Computed values

TASK predicts that Ti2N2O [#139] has a calculated electronic band gap of 1.24 eV.
HSE06 hybrid DFT predicts that ordered In0.4Ga0.6P0.8Sb0.2 [#160] (+1.6% (0001) biaxial strain) has a mean atomic volume of 24.7 Å^3/atom.
HSE06+D3(BJ) gives SnSeS [#10] a calculated smallest direct gap of 1.740 eV.
HSE06 hybrid DFT gives PtCu [P4/nmm] a DOS within ~0.2 eV of EF of 0.376 states/eV per atom and a ⟨vF⟩ of 8.431 10⁵ m/s.